When the B-vacancy pair (BGe–VSi) in zinc-blende Si0.5Ge0.5 (an ordered alloy, charge -1, spin 1, about C3v symmetry, nucleus: Ge with 4 Si at 2.40 to 2.41 Å, 4.08 Å from the atom with the most spin, mean of 3 alike) is calculated with DD-PBE0 on HSE06 geometries (remark: the ground state is unsure), the integrated spin magnetization in the atom's Voronoi volume is 0.026 electrons.
We ran ωB97X-D3(BJ) on the SiF4 + SiH3N(CH3)2 → SiF3N(CH3)2 + SiH3F ligand-exchange transition state in the gas phase (on the S = 0 spin surface) and found that its length of the Si-F bond being cleaved is 1.98 Å, its Si-F Mayer bond order (breaking bond) is 0.46, its length of the Si-N bond being cleaved is 2.01 Å, its Si-N Mayer bond order (breaking bond) is 0.60, its d(Si–N) of the forming bond is 1.79 Å and its Mayer bond order of the developing silicon–nitrogen bond is 0.88.
We ran HSE06 ΔSCF on r2SCAN geometries on a Ge-site vacancy (VGe) in hexagonal germanium dioxide (charge 0, atom: O with 2 O at 1.42 to 1.48 Å, part of the defect) (remark: such values missed their lab check) and found that its O 1s core-level binding energy shift from the defect-free crystal is 3.34 eV.
We ran r2SCAN on hexagonal YCuSi [No. 194] (at the r2SCAN equilibrium geometry) and found that its product of bulk resistivity and electron mean free path for current along a, with constant mean free path is 24.6 ×10⁻¹⁶ Ω m², its c-axis ρ₀λ figure of merit in the constant-mean-free-path approximation is 32.6 ×10⁻¹⁶ Ω m² and its ρλ product (constant mean free path, from the direction-averaged conductivity) is 26.8 ×10⁻¹⁶ Ω m².
We ran LAK on r2SCAN geometries on an O atom (bonded to 1 Ga and 2 Zn; to 1 In, 1 Ga and 2 Zn without the defect; 2.28 Å from the defect) at interstitial H (charge -1; as a hydroxyl; nearest metals Ga at 2.5 Å, Zn at 2.5 Å, Ga at 2.9 Å, Zn at 2.9 Å and Zn at 3.2 Å) in reduced-density amorphous InGaZnO4 (ρ = 4.75 g cm⁻³) (remark: such values missed their lab check; a learned potential made the glass; metals trap two of the electrons, and in HSE06 such forms are almost never as stable as charge +1; includes a lasting rearrangement of the glass) and found that its NQCC C_Q for ¹⁷O is 4.40 MHz.
When the Mg-Cu pair (Mg_Hf–Cu_i) in baddeleyite-type hafnium oxide (lowest-energy structure taken separately for each charge) is calculated with HSE06 (remark: not checked against measurements), the change in defect formation energy at -1.5% volumetric strain under hydrostatic deformation, charge state -1, Fermi level at the VBM is 108 meV, the change in defect formation energy at +1.5% volumetric strain under hydrostatic deformation, charge state -1, Fermi level at the VBM is -99 meV, the formation enthalpy change of the defect in charge state -1 with -2% equibiaxial strain in the (001) plane, Fermi energy at the valence-band edge is 169 meV, the formation enthalpy change of the defect in charge state -1 with +2% equibiaxial strain in the (001) plane, Fermi energy at the valence-band edge is -162 meV, the strain-induced shift in formation energy for charge state q = -1 with EF at the valence band maximum, uniaxial stress along [100], ε = -1% is 73 meV and the strain-induced shift in formation energy for charge state q = -1 with EF at the valence band maximum, uniaxial stress along [100], ε = +1% is -71 meV.
When the monoclinic β polymorph of Ga2O3 (C2/m) with Ga-site Sn doping (site fraction 8.33%, dopant density 3.2×10²¹/cm³) (periodic supercell, dopant charge state q = 0, site next to 6 O, undoped r2SCAN cell parameters, site point group m, SOC not included) is calculated with HSE06 on r2SCAN geometries (remark: this method missed its lab check), the calculated shift in band-gap energy when the undoped host is given as many electrons, balanced by a uniform positive background charge is -0.297 eV, the absorption-edge upshift ΔE (undoped host + jellium, same electron concentration n) is 1.768 eV, the m*_opt (undoped host + jellium, same electron concentration) is 0.539 m_0 and the unscreened ħω_p (undoped host, same electron count, jellium background) is 2.85 eV.
We ran a mean-field microkinetic model on RPBE//rev-vdW-DF2 (worse than guessing on published processes) on IrSi thermal ALD (IrCl3 → SiH3N(CH3)2 pulse sequence) on IrSi(011) (Si-terminated, b < a < c) (doses: 10 Pa for 2 s then 100 Pa for 10 s, with 5 s purges) (remark: this model missed its lab check; growth from the precursor alone may be false; some by-products' volatility is assumed; saturation is unsure, as dense layers rebuild the surface; unlimited, CVD-like growth from an endless supply of gas, off the film's composition) and found that its net number of Ir atoms deposited per unit area per cycle at 200 °C is 170 atoms/nm², its net number of Si atoms deposited per unit area per cycle at 200 °C is 12 atoms/nm², its net number of Ir atoms deposited per unit area per cycle at 300 °C is 9400 atoms/nm², its net number of Si atoms deposited per unit area per cycle at 300 °C is 570 atoms/nm², its net number of Ir atoms deposited per unit area per cycle at 400 °C is 84000 atoms/nm² and its net number of Si atoms deposited per unit area per cycle at 400 °C is 1100 atoms/nm².
When Si–O scission (cluster: Si(CH3)(OH)2-OSi(OH)3, model for: low-k OSG, etchant: HF, solvent: water) (3 extra explicit H2O, [etchant] = 1 M, associative pathway) is calculated with PBE0-D3(BJ)/SMD//B3LYP-D4 (remark: this method missed its lab check), the reactant-complex free energy at 25 °C, referenced to the free reactants is 9.4 kJ mol⁻¹, the ΔG‡(TS1) vs. separated reactants (Si–F formation, 25 °C) is 71.7 kJ mol⁻¹, the relative Gibbs energy of the intermediate adduct (25 °C, separated reactants taken as zero) is 52.7 kJ mol⁻¹, the Gibbs free energy of TS2 (Si–O bond cleavage with H transfer) relative to the separated reactants at 25 °C is 54.9 kJ mol⁻¹ and the Gibbs energy ΔG of the post-reactive complex relative to the reactants at infinite separation (25 °C) is 5.5 kJ mol⁻¹.
When rhombohedral Rh3In2S2 [No. 166] (at the r2SCAN equilibrium geometry) is calculated with r2SCAN with spin–orbit coupling, the Sharvin conductance per unit area through the (0001) plane is 0.354 ×10¹⁵ S/m², the Sharvin conductance per unit area through the (10-10) plane is 0.358 ×10¹⁵ S/m², the Sharvin conductance per unit area through the (11-20) plane is 0.357 ×10¹⁵ S/m² and the Sharvin conductance per unit area through the (10-11) plane is 0.375 ×10¹⁵ S/m².
When the reaction O-H* + MoCl5 → O-MoCl4* + HCl at a full inhibitor layer of benzenethiol (bound by PhSH + OH* → C6H5S* + H2O; 2.7 per nm²), less one molecule per cell, on amorphous Al2O3 surface with an OH density of 7.2 nm⁻² (surface cell area 1.11 nm², p = 10 Pa) is calculated with transition-state theory on HSE06-D3(BJ)//r2SCAN+rVV10 (remark: not checked against measurements; its electronic state is in doubt; one patch of a glass that a learned potential made; the slab has a lower form; with estimated vibrations), the log10 of the net rate per site in s⁻¹ at 250 °C, ignoring competing reactions is -1.9, the log10 of the net rate per site in s⁻¹ at 400 °C, ignoring competing reactions is -0.7 and the log10 of the net rate per site in s⁻¹ at 550 °C, ignoring competing reactions is -1.0.
When NH adsorbed on α-cristobalite SiO2(101) with 2.4 OSiMe3 and 2.4 OH per nm² (coverage 0.61 per nm², reacted: CH4N (with CH3 from the surface, on Si)) is calculated with RPBE-D3//r2SCAN+rVV10 (remark: not checked against measurements; one of several forms of this termination; other products may be lower), the reactive adsorption energy from the gas (negative if exothermic) is -4.33 eV.
When TaNF3* → TaNF2* + F* on the N-terminated ε-TaN(10-11) surface is calculated with harmonic transition-state theory on optB88-vdW//rev-vdW-DF2 (remark: the same calculation in rev-vdW-DF2 missed its lab check on barriers), the log10(k1/s⁻¹), forward step, T = 200 °C is 7.9, the log10(k1/s⁻¹), forward step, T = 300 °C is 8.8, the log10(k1/s⁻¹), forward step, T = 400 °C is 9.4 and the log10 of the backward rate constant in site⁻¹ s⁻¹ at 300 °C and unit coverages is 3.7.
We ran transition-state theory on ωB97M-V//r2SCAN+rVV10 on the ligand transfer Cl* + HCOOH → HCOO* + HCl, which hands HCOO to a top Co atom (originally bonded to 5 Cl) on CoCl2 (10-14) surface (in-plane supercell area: 1.49 nm2) (remark: r2SCAN+rVV10 missed its lab check on barriers; the products lie above the transition state) and found that its log10 r (r in s⁻¹ per free site) from the gas phase at 1 Torr, 150 °C is -0.3, its log10 r (r in s⁻¹ per free site) from the gas phase at 1 Torr, 250 °C is -0.1, its log10 r (r in s⁻¹ per free site) from the gas phase at 1 Torr, 350 °C is 0.1, its log10 k_ads→TS (s⁻¹) at 150 °C, adsorbed state as reactant is 1.4, its log10 k_ads→TS (s⁻¹) at 250 °C, adsorbed state as reactant is 3.5 and its log10 k_ads→TS (s⁻¹) at 350 °C, adsorbed state as reactant is 4.9.
We ran rev-vdW-DF2 on SF6 adsorbed on Ru(0001), with a full layer of H in fcc hollows (coverage 0.99 per nm², intact) (remark: not checked against measurements) and found that its ΔE_ads (negative means binding) is -0.19 eV.
When the ligand transfer F* + SiHCl(CH3)2 → Cl* + SiHF(CH3)2, which hands Cl to a top Mg atom (originally bonded to 5 F) on MgF2 (110) surface (in-plane supercell area: 1.58 nm2) is calculated with RPBE//r2SCAN+rVV10 (remark: not checked against measurements), the ΔE_ads before reaction (negative if bound) is -0.12 eV and the reaction energy before product desorption, relative to the separated reactants is 0.49 eV.